DFT results

Compound; Symmetry; System; Theory; Remark; B_0 [GPa]
GaAlAu2O4; R-3m, no. 166; -; PET-OMat-S (machine-learned potential); -; 155
GaAlS2Se; Cm, no. 8; -; DFT (PBEsol); -; 34
Zr6CBi; R-3, no. 148; on the lattice of Zr6CSb; r2SCAN meta-GGA; -; 117
PuIn3; Pm-3m; -; DFT-LDA; not the ground state; 74